First-principles data

Ge–Si bond cleavage in GeH2(SiH3)-SiH3 (a cluster model of SiGe) by HF together with H3O⁺ in aqueous solution, 3 additional explicit solvent waters, etchant standard state 1 mol/L, etchant pieces together from the start, dissociative / ωB97M-V/SMD//B3LYP-D4 (remark: this method missed its lab check) / E_el(reactant complex) − E_el(separated reactants) -20.6 kJ/mol / electronic energy of the first transition state relative to the separated reactants (Ge-Si breaks and 2 H transfers) 139.4 kJ/mol / electronic energy of the intermediate relative to the separated reactants (with the bond broken and nothing in its place) 83.5 kJ/mol / E_el(product complex) − E_el(separated reactants) -35.7 kJ/mol
Si–O scission in SiO2 by F⁻(aq) with NH4⁺(aq) (cluster model: Si(OSiH3)3-OSiH3), 3 additional explicit water molecules, 1 M preassociated etchant, associative pathway / ωB97M-V/SMD//B3LYP-D4 (remark: this method missed its lab check) / E_el(reactant complex) − E_el(separated reactants) -33.1 kJ/mol / electronic energy of the first saddle point (Si–F bond formation) measured from the separated reactants -36.3 kJ/mol / E_el(adduct intermediate) − E_el(separated reactants) -56.5 kJ/mol / electronic energy change from the isolated reactants to transition state 2 (Si-O bond dissociation) -0.9 kJ/mol / E_el(product complex) − E_el(separated reactants) -49.2 kJ/mol
peracetic acid (PAA) oxidation of the Si–Si bond of the Si model cluster SiF3–Si(OH)3 in aqueous solution, 3 more waters included explicitly, 1 mol dm⁻³ etchant, oxidation proceeds stepwise / ωB97M-V/SMD//B3LYP-D4 (remark: this method missed its lab check) / E_el(reactant complex) − E_el(separated reactants) -53.5 kJ/mol / electronic energy change from the isolated reactants to the first TS (silicon–oxygen bond formation and hydrogen transfer) -34.4 kJ/mol / E_el(adduct intermediate) − E_el(separated reactants) -56.8 kJ/mol / second-TS electronic energy referenced to the separated reactants, Si-O forms, Si-Si breaks, O-O breaks and H transfer -32.4 kJ/mol / E_el(product complex) − E_el(separated reactants) -645.1 kJ/mol
the aqueous oxidation of the Si-C bond of Si(OH)2F-CH2SiH3 (a cluster model of SiC or SiCO) by H2SO5, 3 further explicit waters, etchant at 1 mol/L, its parts already together, multistep oxidation / ωB97M-V/SMD//B3LYP-D4 (remark: this method missed its lab check) / E_el(reactant complex) − E_el(separated reactants) -43.9 kJ/mol / electronic energy change from the isolated reactants to the first TS (silicon–oxygen bond formation and hydrogen transfer) 10.9 kJ/mol / E_el(adduct intermediate) − E_el(separated reactants) 4.0 kJ/mol / E_el(product complex) − E_el(separated reactants) -364.9 kJ/mol
the aqueous cleavage of the Si-N bond of Si(NH2)(OH)2-NHSiH3 (a cluster model of silicon nitride) by OH⁻ with N(CH3)4⁺, 3 further explicit waters, etchant at 1 mol/L, its parts already together, associative path / ωB97M-V/SMD//B3LYP-D4 (remark: this method missed its lab check) / E_el(reactant complex) − E_el(separated reactants) -82.3 kJ/mol / electronic energy change from the isolated reactants to the first TS (silicon–oxygen bond formation and hydrogen transfer) -25.1 kJ/mol / ΔE_el (separated reactants → INT1 adduct) -68.6 kJ/mol / electronic energy of TS2 (2 H transfers) relative to the separated reactants -40.1 kJ/mol / electronic energy of the addition intermediate Int2 relative to the separated-reactant asymptote -86.7 kJ/mol / ΔE_elec of TS3 relative to the reactant asymptote, Si-N bond rupture and 2 H transfers -24.4 kJ/mol
the aqueous cleavage of the Si-O bond of Si(CH3)3-OH (a cluster model of a low-k organosilicate) by acid hydrolysis with H3O⁺, 3 further explicit waters, etchant at 1 mol/L, direct path with no adduct / ωB97M-V/SMD//B3LYP-D4 (remark: this method missed its lab check; probably too high, as the hydronium must stay beside the bond) / E_el(reactant complex) − E_el(separated reactants) -34.9 kJ/mol / electronic energy of the transition state relative to the separated reactants (Si-O forms and Si-O breaks) 19.7 kJ/mol
F⁻-induced Si–Si bond scission in the silicon model cluster Si(OH)3–SiH2F in water, 3 added explicit waters, c(etchant) = 1 mol/L, along the associative path / ωB97M-V/SMD//B3LYP-D4 (remark: this method missed its lab check) / E_el(reactant complex) − E_el(separated reactants) -62.8 kJ/mol / electronic energy of the first saddle point (Si–F bond formation) measured from the separated reactants -55.2 kJ/mol / E_el(adduct intermediate) − E_el(separated reactants) -65.7 kJ/mol / E_el(TS2) − E_el(separated reactants) for Si-Si cleavage and H transfer -21.6 kJ/mol / E_el(product complex) − E_el(separated reactants) -162.7 kJ/mol
Si-Si bond oxidation in an aqueous medium with HO2⁻ as the oxidant (silicon represented by a Si(SiH3)(OH)2-SiH3 cluster), 6 more waters included explicitly, 1 mol dm⁻³ etchant, oxidation proceeds stepwise / ωB97M-V/SMD//B3LYP-D4 (remark: this method missed its lab check) / E_el(reactant complex) − E_el(separated reactants) -79.3 kJ/mol / electronic energy of the first saddle point (Si–O bond formation) measured from the separated reactants -54.2 kJ/mol / E_el(adduct intermediate) − E_el(separated reactants) -71.3 kJ/mol / second-TS electronic energy referenced to the separated reactants, Si-O forms, Si-Si breaks, O-O breaks and H transfer -48.0 kJ/mol / E_el(product complex) − E_el(separated reactants) -625.4 kJ/mol
aqueous cleavage of the Si-Ge bond of SiH2-Ge on an edge of a ten-atom cage cut from silicon and capped with H, as on a (100) face, with Si elsewhere (a cluster model of SiGe) by HF, 3 added explicit waters, c(etchant) = 1 mol/L, along the associative path / ωB97M-V/SMD//B3LYP-D4 (remark: this method missed its lab check) / E_el(reactant complex) − E_el(separated reactants) -23.0 kJ/mol / electronic energy change from the isolated reactants to the first TS (silicon–fluorine bond formation and hydrogen transfer) 29.6 kJ/mol / ΔE_el (separated reactants → INT1 adduct) 14.7 kJ/mol / relative electronic energy of the second intermediate (bond cleaved, new group at the center, separated reactants set to zero) 26.7 kJ/mol / TS3 electronic energy relative to the sum of the isolated reactant energies (2-fold H transfer) 38.7 kJ/mol / E_el(product complex) − E_el(separated reactants) -68.8 kJ/mol
oxidative attack of aqueous H2O2, together with NH3, on the Ge–Si bond of the SiGe model cluster GeH(SiH3)(OH)-SiH3, 3 extra waters included explicitly, relative to the preassociated etchant at 1 M, multistep oxidation path / ωB97M-V/SMD//B3LYP-D4 (remark: this method missed its lab check) / E_el(reactant complex) − E_el(separated reactants) -38.0 kJ/mol / electronic energy change from the isolated reactants to the first TS (silicon–oxygen bond formation and hydrogen transfer) -11.7 kJ/mol / E(Int) − E(separated reactants), bond intact -29.7 kJ/mol / electronic energy of the second transition state relative to the separated reactants (Ge-O forms, Ge-Si breaks, O-O breaks and 2 H transfers) 1.2 kJ/mol / E_el(product complex) − E_el(separated reactants) -490.6 kJ/mol
the aqueous cleavage of the Si-N bond of Si(NH2)2F-N(SiH3)2 (a cluster model of silicon nitride) by H2PO4⁻, 3 further explicit waters, etchant at 1 mol/L, associative path / ωB97M-V/SMD//B3LYP-D4 (remark: this method missed its lab check) / E_el(reactant complex) − E_el(separated reactants) -39.5 kJ/mol / electronic energy change from the isolated reactants to the first TS (silicon–oxygen bond formation and hydrogen transfer) -39.7 kJ/mol / ΔE_el (separated reactants → INT1 adduct) -96.9 kJ/mol / electronic energy of TS2 (H transfer) relative to the separated reactants -69.3 kJ/mol / electronic energy of the addition intermediate Int2 relative to the separated-reactant asymptote -97.9 kJ/mol / third-transition-state electronic energy relative to separated reactants, Si-O bond making with H transfer -85.7 kJ/mol
breaking of the boron–oxygen bond of B(OH)2–OSi(OH)3, a molecular model of borosilicate glass, by the F⁻ anion in water, 4 added explicit waters, c(etchant) = 1 mol/L, along the associative path / ωB97M-V/SMD//B3LYP-D4 (remark: this method missed its lab check) / E_el(reactant complex) − E_el(separated reactants) -67.7 kJ/mol / electronic energy of the first saddle point (B–F bond formation) measured from the separated reactants -48.9 kJ/mol / E_el(adduct intermediate) − E_el(separated reactants) -83.4 kJ/mol / electronic energy change from the isolated reactants to transition state 2 (B-O bond dissociation) -15.2 kJ/mol / E_el(product complex) − E_el(separated reactants) -71.9 kJ/mol